At the HSE06 level, O vacancy in the vicinity of the a-SiO2/a-Y2O3 interface (5.6 Å into the amorphous SiO2 from interface 1, at a site bonded to 2 Si) (remark: one site in one model; a metastable level; includes a wider rearrangement of the stack; this method missed its lab check; includes rebonding) shows an unrelaxed trap level (+1 → 0, initial-state geometry) above the valence band top of amorphous Y2O3 of 5.29 eV, an E_relax after vertical transition (+1 → 0) of 4.63 eV and a ΔQ (+1/0) of 13.8 amu^½ Å.